{"compound": "bare β-Ga2O3(010)", "system": "Cl atom (in Cl2HSi; bonded to Si, and to Ga of the surface) of reacted SiHCl3 (split into Cl2HSi (on Ga and O) and Cl (on Ga)), coverage 0.73 per nm²", "method": "PBEsol ΔSCF on r2SCAN+rVV10 geometries", "remark": "its lab check passed, but had no case like this; the surface is metastable, as it has a lower form; other products may be lower", "Cl 2p3/2 BE (vs. E_vac of the adsorbate-free surface, one-point calibration to experiment) [eV]": 206.54}
{"compound": "pristine (110) facet of Ta", "system": "ordered monolayer of the phosphonic acid C11H25O4P (R-PO(OH)2 → RPO3H* + ½ H2, R = 11-hydroxyundecyl)", "method": "rev-vdW-DF2", "remark": "this kind of calculation missed its lab check", "most favourable monolayer density in terms of energy per molecule (of 3.72, 4.35 and 5.21) [molecules/nm²]": 4.35}
{"compound": "amorphous InGaZnO4 surface with 6.9 OH groups per nm²", "system": "band of the bend of OH bonded to Ga and In (mixed with the torsion of OH bonded to Si; bend of OH bonded to two Zn; the 3rd highest in wavenumber of 5 such; 2 modes per cell) at the reacting site after the step O-SiH2(NEt2)* + H2O → O-SiH2(OH)* + HNEt2 (earlier: SiH2(NEt2)2 binds at O-H and loses NEt2 as HNEt2), 1.2 nm² cell", "method": "rev-vdW-DF2", "remark": "not checked against measurements; one small patch, and a learned potential made the glass; the product may have lower forms", "per-cell infrared absorption intensity for light polarized normal to the surface [km/mol]": 19}
{"compound": "In-Ga-Zn oxide (amorphous, 2:1:2 metal atomic ratio)", "system": "H atom (neighbours In at 1.89 Å (which has 4 O), In at 1.96 Å (5 O); nearest O at 2.51 and 2.66 Å) at an O vacancy holding two H (charge 0; as two H on metals; the missing O was bonded to 3 In and 1 Zn; nearest metals In at 2.0 Å, Zn at 2.1 Å, In at 2.2 Å, In at 2.3 Å and Zn at 3.6 Å)", "method": "LAK on r2SCAN geometries", "remark": "such values missed their lab check, which had only other elements; a learned potential made the glass", "²H quadrupole coupling constant C_Q [MHz]": 0.052, "EFG asymmetry parameter η": 0.38}
{"compound": "(10-16)[1-210] symmetrical tilt boundary in hexagonal close-packed hafnium", "method": "PBEsol + Landauer transport", "remark": "the same calculation in r2SCAN missed its lab check", "AR [fΩ m²]": 3.14, "mean electron reflection probability [%]": 65.3, "area-normalised Landauer conductance, G/A [×10¹⁵ S/m²]": 0.2079}
{"compound": "α-cristobalite SiO2(101) surface with 4.9 single silanol groups/nm²", "system": "reaction O-H* + SiMe4 → O-SiMe3* + CH4 (first ligand exchange), 1.63 nm² cell", "method": "r2SCAN+rVV10", "remark": "this method missed its lab check on barriers", "E(TS) − E(adsorbed reactants) [eV]": 1.80, "barrier height measured from the separated reactants [eV]": 1.37, "reverse barrier height measured from the adsorbed product state [eV]": 3.14, "overall barrier height including desorption, max(Ej − Ei) over all states i and later states j [eV]": 1.80}
{"compound": "F-covered monoclinic HfO2(-111), 18.3 F atoms/nm²", "system": "reaction HfH* + F* + H2(g) → HfH2* + HF(g) at a top Hf atom (originally bonded to 6 F; already out on the surface, 6.3 Å from its lattice site), in a rebuilt form of the surface, 1.31 nm² cell", "method": "r2SCAN+rVV10", "remark": "not checked against measurements; includes a rearrangement of the surface; the surface has many rebuilt forms, and lower ones may exist; the surface is metastable, as it has a lower form", "ΔE of ligand uptake [eV]": 1.98}
{"compound": "α-Al2O3", "system": "substitutional Si on the Al site next to substitutional Ca on the Al site (Si_{Al}–Ca_{Al}), charge +1, spin 1/2, about C1 symmetry, nucleus: O with 4 Al at 1.84 to 1.98 Å, 2.8 Å from the atom with the most spin", "method": "r2SCAN on HSE06 geometries", "CQ(¹⁷O) [MHz]": 2.01, "spin-up minus spin-down electron count in the atom's Voronoi cell [electrons]": 0.029}
{"compound": "Ni(C2H4NO2)3⁻ (aq)", "system": "octahedral, triplet, ligand bound by 3 amine N and 3 carboxyl O; ligand, in any protonation state: glycinate", "method": "ωB97M-V/SMD//B3LYP-D4 with no outer waters", "net atomic charge of nickel from intrinsic atomic orbitals [e]": 1.32, "mean intrinsic atomic orbital charge per glycinate ligand [e]": -0.77, "q_IAO(most positive H) [e]": 0.327, "Nα − Nβ on Ni": 1.72}
{"compound": "clean Mo(100) surface after addition of 5.1 F/nm²", "system": "recoil ejection of Mo from the surface, kick along the outward normal to the Mo atom, which has 9 Mo-Mo and 1 Mo-F bonds to the surface and lies 1.48 Å below the highest atom, 0.79 nm² cell at 0 K, one trajectory after a recoil of 7.082 eV", "method": "r2SCAN molecular dynamics", "potential energy change ΔV at 15.25 fs along the trajectory [eV]": 1.42, "potential energy change ΔV at 32.52 fs along the trajectory [eV]": 2.29, "potential energy change ΔV at 51.16 fs along the trajectory [eV]": 3.71, "potential energy change ΔV at 74.04 fs along the trajectory [eV]": 4.39, "potential energy change ΔV at 103.46 fs along the trajectory [eV]": 5.14, "potential energy change ΔV at 136.15 fs along the trajectory [eV]": 5.76}
{"compound": "third transition state in the aqueous cleavage of the Si-N bond of Si(NH2)2F-NHSiH3 (a cluster model of silicon nitride) by HF2⁻ with NH4⁺", "system": "3 further explicit waters, etchant at 1 mol/L, its parts already together, associative path; at this point: Si-O forms", "method": "B3LYP-D4/C-PCM", "modulus of the imaginary frequency ωi [cm-1]": 82}
{"compound": "bare Al(111)", "system": "N atom (bonded to 2 C and Hf; one of 2 alike) of intact adsorbed Hf(NEtMe)4, coverage 0.69 per nm²", "method": "PBEsol ΔSCF on r2SCAN+rVV10 geometries", "remark": "its lab check passed, but had no case like this; the hole is probably overscreened in this small cell", "N 1s core-level binding energy relative to EF (calibrated against one experimental peak) [eV]": 398.77}
{"compound": "AlCl3(ads) → AlCl2(ads) + Cl(ads) on Al-terminated Al3Ti(110) at an Cl precoverage of 10.0 nm⁻²", "system": "1.4 nm² cell", "method": "rev-vdW-DF2", "remark": "this method missed its lab check on clean surfaces' barriers; the layer has a lower arrangement that the search missed; the surface itself rearranges; the layer rearranges into a higher form than its reference, and a lower one may exist; may include a further rebuilding of the surface; only an estimate, as no saddle converged; a reactant or product has no intact minimum", "Ea,app (from the gas-phase reactant) [eV]": 2.33, "transition-state energy relative to that on the clean surface, both referenced to the gas phase [eV]": 4.15}
{"compound": "acid-hydrolytic Si-H bond rupture in the SiH(GeH3)2-H cluster of SiGe with H3O⁺ in water", "system": "3 further explicit waters, etchant at 1 mol/L, direct path with no adduct", "method": "PBE0-D3(BJ)/SMD//B3LYP-D4", "remark": "this method missed its lab check; probably too high, as the hydronium must stay beside the bond", "Gibbs free energy of the reactant complex relative to the separated reactants at 25 °C [kJ mol⁻¹]": 29.2, "Gibbs energy of the activated complex minus that of the isolated reactants at 25 °C (Si–O formation and Si–H rupture with 3-fold hydrogen transfer) [kJ mol⁻¹]": 129.0, "ΔGPC relative to isolated reactants (T = 25 °C) [kJ mol⁻¹]": -4.4}
{"compound": "In vacancy near the interface of pseudomorphic In0.5Ga0.5As on InP(001)", "system": "3.7 Å into the InP from interface 1, at a site bonded to 4 P, Fermi level at the VBM of In0.5Ga0.5As, against tetragonal In", "method": "r²SCAN", "remark": "one site in one model; the defect moves or rebonds away from this site; not converged with the cell's size; not checked against measurements", "formation energy of the -1 charge state [eV]": 4.24}
{"compound": "GaAs", "system": "H in an interstitial position next to a vacancy on the As sublattice (H_{i}–V_{As}), net spin 0 μB at charge 0 and 1 μB at charge -1, in a metastable form at charge 0 and -1", "method": "r²SCAN", "remark": "one charge is never the lowest (negative U); such values missed their lab check", "energy released on relaxing charge state 0 from the equilibrium geometry of charge state -1 to its own [eV]": 0.36, "Huang–Rhys S of the final charge state 0 after a vertical transition at the geometry of charge state -1": 31, "effective vibrational quantum ħΩ at charge 0 along the generalized coordinate Q between charge states 0 and -1 [meV]": 11, "effective vibrational quantum ħΩ at charge -1 along the generalized coordinate Q between charge states 0 and -1 [meV]": 12, "emission bandwidth at 0 K for hole capture by a center of charge -1 [eV]": 0.12}
{"compound": "reaction Al(CH3CH(CH2)CH3)3* → Al(CH3CH(CH2)CH3)2* + CH3CH(CH2)CH3* on Al-terminated θ-CuAl2(001) precovered with 1.6 hfac per nm²", "system": "1.83 nm² cell, hfac: hexafluoroacetylacetonate", "method": "rev-vdW-DF2", "remark": "this method missed its lab check on clean surfaces' barriers; the surface itself rearranges; it may split as it lands; the barrier may be far too high, as the top wasn't joined to the reactant; no saddle, as the path falls straight to the products", "Ea along the proposed path (from the adsorbed reactant) [eV]": 0.33}
{"compound": "fluorinated (001) surface of monoclinic HfO2 with a bridging F coverage of 7.6 nm⁻²", "system": "Cl atom (bonded to 3 F) of intact adsorbed ClF3, coverage 0.95 per nm²", "method": "r2SCAN+rVV10", "remark": "one of several forms of this termination; the surface is metastable, as it has a lower form; at best metastable, as a reacted form is lower", "minimum Cl–F bond length [Å]": 1.59, "largest bond length d(Cl–F) [Å]": 1.85, "vertical distance above the highest heavy atom of the adsorbate-free surface [Å]": 1.7}
{"compound": "InAs (F-43m) at a substitutional N doping level of 5.6×10²⁰ cm⁻³ (As-site dopant fraction x = 3.12%)", "system": "periodic array of neutral dopants, at the undoped r2SCAN+rVV10 lattice, no spin-orbit coupling", "method": "TASK on r2SCAN geometries", "remark": "not checked against measurements", "ΔEV on doping (host-core aligned) [eV]": -0.030, "Bloch character retained by the valence band edge [%]": 96, "N character of the VBM [%]": 1.3, "shift of the conduction band minimum on doping, referenced to the host atomic cores [eV]": -0.350, "CBM spectral weight [%]": 82, "fraction of the conduction band edge state on nitrogen [%]": 3.5}
{"compound": "In-Ga-Zn oxide (amorphous, 2:3:1 metal atomic ratio)", "system": "O atom (bonded to 1 In, 1 Ga and 1 Zn at 1.87 to 2.14 Å), defect-free, quenched sample 8", "method": "HSE06 on r2SCAN geometries", "remark": "such values missed their lab check; a learned potential made the glass", "C_Q(¹⁷O) [MHz]": 3.34}
{"compound": "the transition state for diffusion of P into the Ru(10-10) surface", "system": "1.4 P atoms/nm², between its most stable site on the surface and that 2.15 to 4.3 Å deep", "method": "rev-vdW-DF2", "remark": "the saddle leads to a state with a displaced host atom", "height h of P above the top atoms of the bare surface [Å]": -3.31, "nearest-neighbor P–Ru distance [Å]": 2.10, "atoms-in-molecules (AIM) charge of phosphorus [e]": 0.21}
{"compound": "Au_ad on free-standing ML BiOCl", "method": "HSE", "remark": "the same atoms are lower as another defect; such sites, shapes and spins missed their lab check", "h_Au above the outer atomic plane (q = +1) [Å]": 0.87, "net atomic charge of Au from Bader analysis, charge state +1 [e]": 0.29, "spin magnetic moment per supercell, charge state -1 [μ_B]": 0.0, "d_min(Au–Bi) in charge state -1 [Å]": 2.61, "h_Au above the outer atomic plane (q = -1) [Å]": 2.68, "net atomic charge of Au from Bader analysis, charge state -1 [e]": -0.26}
{"compound": "amorphous InGaZnO4 with an amorphous Al2O3 overlayer", "system": "Al atom (bonded to 3 O at 1.75 to 1.77 Å and 1 N at 1.88 Å; bonded to the added N; 1.8 Å into the amorphous Al2O3 from the interface) at an O vacancy with 2 N in place of 2 O beside it (charge +3; spin moment 1 μB; 0.5 Å into the amorphous Al2O3 from the interface) in a stack", "method": "PBEsol ΔSCF on HSE06 geometries", "remark": "atoms' shifts narrowly missed their lab check; one small model of the interface; includes a wider rearrangement of the stack; an unsure alignment; atoms move off their sites; the frozen core made Al's shifts 12% off in test molecules", "initial-state contribution to the Al 2p core-level shift relative to the mean line position inside defect-free amorphous Al2O3 [eV]": 0.81, "Al 2p binding energy shift arising from final-state effects, relative to the average line inside the amorphous Al2O3 in the absence of the defect [eV]": -0.26}
{"compound": "shorted metal-ferroelectric-metal structure of Pca2_1 Hf0.5Zr0.5O2(111) with Ru(0001) as top and bottom electrodes", "system": "6 cation planes thick, ordered alloy, hcp Ru strained to fit the film, abrupt single-domain model, polarization counted from cubic fluorite, with Sc in place of all the outermost cations and 1/2 O removed for each outermost cation at its top interface, at the top electrode", "method": "r2SCAN+rVV10", "remark": "this method missed its lab check; includes any change in the interface's bonding", "ferroelectric modulation of the electron barrier height (polarisation away from minus towards the electrode) [eV]": 0.06, "effective interfacial screening length [Å]": 0.008}
{"compound": "uncharged aqueous species [La(C3H2O4)(OH)(H2O)6]", "system": "distorted dodecahedral, singlet, ligand bound by 1 carboxyl O; ligand, in any protonation state: malonate", "method": "ωB97M-V/SMD//B3LYP-D4 with no outer waters", "HOMO level [eV]": -9.708, "E(LUMO) (may correspond to a diffuse state) [eV]": 0.417, "solvation energy ΔE_solv in implicit solvent [kJ mol⁻¹]": -367.2, "electric dipole moment [D]": 26.80}
{"compound": "beta-Si3N4", "system": "substitutional Hf on the Si site next to substitutional C on the Si site (Hf_{Si}–C_{Si}), net spin 1 μB at charge +1 and 0 μB at charge 0, in a metastable form at charge 0", "method": "r2SCAN + one-dimensional multiphonon theory with HSE06 coupling", "remark": "from an extrapolated curve; such values missed their lab check badly, and real capture can be far faster", "direct NMP hole capture cross section, 300 K, charge state 0 [cm²]": 5.5e-15}
{"compound": "H-terminated Ge(110) (one H per surface Ge atom)", "system": "etch step (*Ge)(*GeH)2Ge(CH3) + HCl(g) → (*Ge)(*GeH)GeCl(CH3) + *GeH2 (HCl breaking the Ge-Ge chain bond), 1.36 nm² cell", "method": "transition-state theory on HSE06-D3(BJ)//r2SCAN+rVV10", "remark": "r2SCAN+rVV10 missed its lab check on barriers; a lower path may exist", "log10(r/s⁻¹) for barrier crossing per vacant site from the gas at 1 Torr and 25 °C": -25.8, "log10(r/s⁻¹) for barrier crossing per vacant site from the gas at 1 Torr and 250 °C": -13.2, "log10(r/s⁻¹) for barrier crossing per vacant site from the gas at 1 Torr and 600 °C": -6.3, "decadic logarithm of the barrier-crossing rate constant in s⁻¹ from the adsorbed state at 25 °C": -19.5, "decadic logarithm of the barrier-crossing rate constant in s⁻¹ from the adsorbed state at 250 °C": -5.9}
{"compound": "amorphous In-Ga oxide (In:Ga = 1:5)", "system": "O atom (bonded to 2 In and 1 Ga; 2.54 Å from the defect) at an O vacancy (charge +2; the missing O was bonded to 1 In and 2 Ga; nearest metals Ga at 1.7 Å, Ga at 2.3 Å, In at 2.5 Å, Ga at 3.0 Å and Ga at 3.2 Å)", "method": "r²SCAN", "remark": "not checked against measurements; a learned potential made the glass; without the cell's charged background, about 0.2 eV higher per unit of positive charge; with the core hole its sign may differ", "initial-state O 1s core-level binding energy shift relative to the O average in the defect-free film [eV]": 0.04, "initial-state oxygen 1s core-electron binding energy minus that of the same atom without the defect [eV]": 0.34}
{"compound": "fluorinated bixbyite In2O3(111), with 10.1 F per nm²", "system": "recoil ejection of O from the surface, kick along the outward normal to the O atom, which has 3 O-In bonds to the surface and lies 1.27 Å below the highest atom, 1.78 nm² cell at 0 K", "method": "RPBE on r2SCAN geometries", "remark": "not checked against measurements", "energy required to fully detach neutral O without re-optimisation of any atomic positions [eV]": 5.79}
{"compound": "hydrogenated amorphous silicon carbon nitride (SiCN:H) with 21 at.% H (model composition Si46N32C26H28)", "system": "reaction Si-H + HBr → Si-Br + H2 of one molecule with one Si-H bond, at one 1.49 Å bond picked as typical, with the attacked Si bonded to 1 H, 1 N and 2 C, and the leaving H to 1 Si", "method": "r2SCAN on r2SCAN+rVV10 geometries", "remark": "barely checked against measurements; the glass is a bond-switching model; this glass's gap and easiest reactions may be those of defects; probably about 0.2 eV too low, to judge by coupled cluster on molecules", "ETS (vs. free gas + empty glass) [eV]": 2.10, "activation energy relative to the molecule's lowest-energy state next to the bond [eV]": 0.38}
{"compound": "S diffusion along the Σ5 (001) twist GB in fcc Cu", "method": "GGA-PBEsol", "remark": "the same calculation in r2SCAN missed its lab check; may depend on the cell's width", "S_Cu–V_Cu pair migration barrier along [310] [eV]": 0.56, "Em^[310] (S interstitial/interstitialcy) [eV]": 0.48, "Em^[-130] (S interstitial/interstitialcy) [eV]": 0.48}
{"compound": "TiSi2", "space_group": "Cmcm, no. 63", "system": "freestanding (010) thin film (t = 1.58 nm), 11 atomic layers, both faces Si-terminated and cut 1.99 Å above the next Ti layer, 300 K, current along [100]", "method": "r²SCAN", "remark": "not checked against measurements", "conductance per unit width in the ballistic limit [G₀/nm]": 10.4, "ballistic conductance normalised to cross-sectional area [×10¹⁵ S/m²]": 0.512, "area-normalized ballistic conductance relative to bulk": 1.41, "CRTA conductivity divided by the bulk value at identical τ": 1.50}